First-principles data

Crystal & Symmetry & Functional & Result \\
\hline
Sr$_{2}$Mn$_{3}$Sb$_{2}$O$_{2}$ & I4/mmm, no. 139 & r²SCAN & square root of the c-axis mean-square displacement (MSD) of O at 298 K 0.109 Å; √⟨u_⊥c²⟩ of O at 298 K 0.095 Å \\
ScAsO$_{3}$ & R3m, no. 160 & r²SCAN & square root of the c-axis mean-square displacement (MSD) of Sc at 298 K 0.082 Å; √⟨u_⊥c²⟩ of Sc at 298 K 0.082 Å; square root of the c-axis mean-square displacement (MSD) of As at 298 K 0.081 Å; √⟨u_⊥c²⟩ of As at 298 K 0.097 Å; square root of the c-axis mean-square displacement (MSD) of O at 298 K 0.100 Å; √⟨u_⊥c²⟩ of O at 298 K 0.104 Å \\
AgSiP & R3m & r²SCAN & square root of the c-axis mean-square displacement (MSD) of Ag at 298 K 0.093 Å; √⟨u_⊥c²⟩ of Ag at 298 K 0.222 Å; square root of the c-axis mean-square displacement (MSD) of Si at 298 K 0.091 Å; √⟨u_⊥c²⟩ of Si at 298 K 0.091 Å; square root of the c-axis mean-square displacement (MSD) of P at 298 K 0.093 Å; √⟨u_⊥c²⟩ of P at 298 K 0.087 Å \\
Mn$_{3}$Ni$_{2}$ & P4/mmm, no. 123 & r²SCAN & square root of the c-axis mean-square displacement (MSD) of Mn at 298 K 0.079 Å; √⟨u_⊥c²⟩ of Mn at 298 K 0.071 Å; square root of the c-axis mean-square displacement (MSD) of Ni at 298 K 0.073 Å; √⟨u_⊥c²⟩ of Ni at 298 K 0.068 Å \\
Y$_{2}$GeO$_{5}$ & C2/c, no. 15 & r²SCAN & O rms displacement from equilibrium along a, ⟨u_a²⟩^(1/2), at 298 K 0.096 Å; root-mean-square displacement of oxygen atoms along b at 298 K 0.095 Å; square root of the c-axis mean-square displacement (MSD) of O at 298 K 0.100 Å \\
GdCuO$_{3}$ & R$\bar{3}$c, no. 167 & r²SCAN & square root of the c-axis mean-square displacement (MSD) of Gd at 298 K 0.091 Å; √⟨u_⊥c²⟩ of Gd at 298 K 0.076 Å; square root of the c-axis mean-square displacement (MSD) of Cu at 298 K 0.056 Å; √⟨u_⊥c²⟩ of Cu at 298 K 0.057 Å; square root of the c-axis mean-square displacement (MSD) of O at 298 K 0.114 Å; √⟨u_⊥c²⟩ of O at 298 K 0.091 Å \\
Ba$_{4}$Ga$_{2}$Te$_{2}$S$_{5}$ & P4/mbm, no. 127 & r2SCAN+rVV10 & square root of the c-axis mean-square displacement (MSD) of S at 298 K 0.102 Å; √⟨u_⊥c²⟩ of S at 298 K 0.107 Å \\
CoZrSbO6 & P42nm & r2SCAN+U & square root of the c-axis mean-square displacement (MSD) of Co at 298 K 0.057 Å; √⟨u_⊥c²⟩ of Co at 298 K 0.070 Å; square root of the c-axis mean-square displacement (MSD) of Zr at 298 K 0.058 Å; √⟨u_⊥c²⟩ of Zr at 298 K 0.070 Å; square root of the c-axis mean-square displacement (MSD) of Sb at 298 K 0.051 Å; √⟨u_⊥c²⟩ of Sb at 298 K 0.056 Å \\